Nb2 Se3 Ta1 [R32, rhombohedral]; DFT (r2SCAN); bulk modulus B0: 164 GPa
Al5 As3 Se3 [Pmm2, orthorhombic]; DFT (PBEsol); bulk modulus B0: 48 GPa
Ga2 Se2 Te1 [P1, triclinic]; PET-OMat-S+D3(BJ) (machine-learned potential); bulk modulus B0: 32 GPa
Au4 Cu2 Zn3 [C2/m, monoclinic]; DFT (PBEsol); bulk modulus B0: 149 GPa
ordered GaTe0.625Se0.125S0.25 [Pm, monoclinic]; PET-OMAD-S+D3(BJ) (machine-learned potential); bulk modulus B0: 34 GPa
Pt7 Si2 Zn1 [I4/mmm, tetragonal]; MACE-MPA-0 (machine-learned potential); bulk modulus B0: 192 GPa
Co1 Fe4 Ni11 [P4/mmm, tetragonal]; EAM (force field); bulk modulus B0: 160 GPa
lithium aluminum disulfide [R3m, rhombohedral]; DFT (r2SCAN); bulk modulus B0: 65 GPa